{"compound": "Ru", "space_group": "P63/mmc", "system": "ordered alloy with cadmium at a site fraction x = 1/16 on the ruthenium sublattice, cell formula Ru15Cd, SG P-6m2, charge 0, tensile axis [0001], other σij = 0", "method": "r²SCAN", "remark": "not checked against measurements; run without spin, though a magnetic state lies lower at the highest stress; earlier instabilities weren't tested; the pure host has one before its peak", "tensile σ_ideal (first true-stress peak) [GPa]": 30.0, "engineering tensile strain at peak stress [%]": 15, "solute-induced relative change in the host's ideal strength in tension [%]": -34.1}